First-principles data

With PBEsol + Landauer transport, we obtain for Mn substituting for Co at the Σ9 (221)[1-10] symmetric tilt grain boundary of fluorite CoSi2 (boundary loaded with 2.36 solute atoms per nm²) (remark: the same calculation in r2SCAN missed its lab check on pure metals' clean boundaries; a lower, rearranged form isn't counted; what a magnetic solute adds depends strongly on the functional; the functionals differ on the solute's moment; may not be converged) a specific resistance added to the clean boundary's of -0.28 fΩ m², a specific resistance of 1.61 fΩ m², a mean electron reflection probability of 56.9 % and a Landauer conductance per area of 0.3533 ×10¹⁵ S/m².
Calculations on Ru at the Σ5 (310)[001] symmetric tilt grain boundary in fcc Ir (substituting for Ir, 1.07 solute atoms per nm²) with PBEsol + Landauer transport (remark: the same calculation in r2SCAN missed its lab check on pure metals' clean boundaries; may not be converged) yield a specific resistance added to the clean boundary's of 0.015 fΩ m², a specific resistance of 0.799 fΩ m², a mean electron reflection probability of 62.2 % and a Landauer conductance per area of 0.7781 ×10¹⁵ S/m².
Calculations on the Ru-decorated Σ13 [-111](431) symmetrical tilt boundary in fcc copper (dopant on Cu site, 3.07 dopant atoms/nm²) with LAK + Landauer transport (remark: the same calculation in r2SCAN missed its lab check on pure metals' clean boundaries; may not be converged) yield a specific resistance added to the clean boundary's of 0.519 fΩ m², a specific resistance of 0.665 fΩ m², a mean electron reflection probability of 43.4 % and a Landauer conductance per area of 0.6526 ×10¹⁵ S/m².
With r2SCAN + Landauer transport, we obtain for Sn at the symmetric Σ9 (114)[1-10] tilt GB in Rh (fcc) (dopant on Rh site, 0.82 dopant atoms/nm²) (remark: this method missed its lab check on pure metals' clean boundaries; may not be converged) a specific resistance added to the clean boundary's of 0.049 fΩ m², a specific resistance of 0.458 fΩ m², a mean electron reflection probability of 52.1 % and a Landauer conductance per area of 1.137 ×10¹⁵ S/m².